Simulation summary

In₂AlN₃ (space group Cmc2₁, No. 36), at 300 K; r2SCAN meta-GGA; a-axis lattice thermal conductivity of a single 100 nm grain 11 W/(m·K); phonon thermal conductivity in the b direction inside one 100 nm grain 14 W/(m·K); phonon thermal conductivity in the c direction inside one 100 nm grain 17 W/(m·K)
YAlO₃ (space group R-3c, No. 167), electrons; r2SCAN+SOC; thermopower S with 1e+18 carriers/cm³ at 300 K -626 μV/K; thermopower S with 1e+19 carriers/cm³ at 300 K -427 μV/K; thermopower S with 1e+20 carriers/cm³ at 300 K -231 μV/K; thermopower S with 1e+21 carriers/cm³ at 300 K -72 μV/K
Hf₂ZrNi₄Sb₄ (space group I-42m, No. 121), holes; r2SCAN+SOC (remark: The undoped crystal's own electrons and holes change the coefficient by 10 μV/K or more up to 10¹⁸ per cm³ at 600 K and up to 10¹⁹ at 900 K, and the second set's often at heavier doping and lower temperature too. Those values, of which some even have their sign reversed, hang on the gap, and on giving electrons and holes the same relaxation time. HSE06 gives these bands a gap of 0.87 eV); thermopower S with 1e+18 carriers/cm³ at 600 K 689 μV/K; thermopower S with 1e+19 carriers/cm³ at 600 K 524 μV/K; thermopower S with 1e+20 carriers/cm³ at 600 K 328 μV/K; thermopower S with 1e+21 carriers/cm³ at 600 K 144 μV/K
Ca₂ScGaS₅ (space group Cmc2₁, No. 36); r2SCAN meta-GGA; αe 1.81; binding energy of the electron polaron 68 meV; electron polaron effective mass 0.89 m₀; Fröhlich electron-phonon coupling parameter for holes 2.01; hole polaron stabilization energy 77 meV; hole effective mass including the polaron correction 1.2 m₀
K₂PdH₄ (space group I4/mmm, No. 139), electrons; HSE06+SOC; thermopower S with 1e+18 carriers/cm³ at 900 K -631 μV/K; thermopower S with 1e+19 carriers/cm³ at 900 K -434 μV/K; thermopower S with 1e+20 carriers/cm³ at 900 K -246 μV/K; thermopower S with 1e+21 carriers/cm³ at 900 K -115 μV/K
Ag₂PdO₂ (space group Immm, No. 71); HSE06+SOC; intrinsic carrier concentration ni at T = 600 K 2.1e+15 per cm³; intrinsic carrier concentration ni at T = 900 K 1.5e+17 per cm³
Sc₂Se₃ (space group R-3, No. 148), electrons; HSE06+SOC; thermopower S with 1e+18 carriers/cm³ at 300 K -676 μV/K; thermopower S with 1e+19 carriers/cm³ at 300 K -478 μV/K; thermopower S with 1e+20 carriers/cm³ at 300 K -279 μV/K; thermopower S with 1e+21 carriers/cm³ at 300 K -82 μV/K
Ba₃FeNb₂O₉ (space group C2/m, No. 12); HSE06 hybrid DFT; electronic contribution to the dielectric constant 4.68; refr. index 2.16; optical anisotropy Δn 0.037; below-gap reflectance 0.135; electronic polarizability αe 27.3 Å³ per formula unit
α-As2Te3 (space group C2/m), at 300 K; r2SCAN+rVV10; κL 1.3 W/(m·K); κL (isotopically pure) 1.3 W/(m·K); κ_lat (grain size 100 nm) 1.0 W/(m·K); thermal diffusivity due to phonons 0.91 mm²/s; CV 1.38 MJ/(m³ K); heat-capacity-weighted anharmonic linewidth-to-frequency ratio in percent 2.8 [lab value: thermal conductivity = 0.025 W/(cm K), or 2.5 W/(m K) (300 K, lattice part)]
LaRuGe₃ (space group I4mm, No. 107); r2SCAN meta-GGA; percent expansion of the a axis for 1% volume expansion 0.32; per cent change in c-axis length for a unit-cell volume change of 1 per cent 0.35
MgHgSe₂ (space group P3m1, No. 156); r2SCAN and r2SCAN+rVV10; electronic contribution to the dielectric constant 6.97; ε_ion 5.39; refr. index 2.64; optical anisotropy Δn 0.159; below-gap reflectance 0.203; electronic polarizability αe 17.5 Å³ per formula unit
CsCu₂Br₃ (space group Cmcm, No. 63); r2SCAN+rVV10; E_form -0.9 eV per atom
yellow TlI; r2SCAN+rVV10; one-dimensional r.m.s. amplitude of vibration of thallium atoms at 0 K 0.049 Å; one-dimensional r.m.s. amplitude of vibration of iodine atoms at 0 K 0.050 Å
ScMo₂O₇F (space group P2/c, No. 13), at 600 K; r2SCAN meta-GGA; cubic-to-harmonic force ratio in percent at classical thermal displacements 21; Γ_4ph as a percentage of Γ_total for heat-carrying phonons 17; percentage of lattice thermal conductivity from wave-like tunnelling 27
PaTiI₆ (space group P-31m, No. 162); r2SCAN+U+rVV10; Pa-projected ⟨ωph⟩ 96 cm-1; Ti-projected ⟨ωph⟩ 169 cm-1; I-projected ⟨ωph⟩ 78 cm-1
gamma-PdCl2 (space group P21/c); r2SCAN+SOC (remark: The undoped crystal's own electrons and holes change the coefficient by 10 μV/K or more up to 10¹⁸ per cm³ at 600 K and up to 10¹⁹ at 900 K, and the second set's often at heavier doping and lower temperature too. Those values, of which some even have their sign reversed, hang on the gap, and on giving electrons and holes the same relaxation time. r2SCAN usually makes a gap too narrow. HSE06 gives these bands a gap of 2.08 eV); intrinsic S at 600 K -334 μV/K; intrinsic S at 900 K -280 μV/K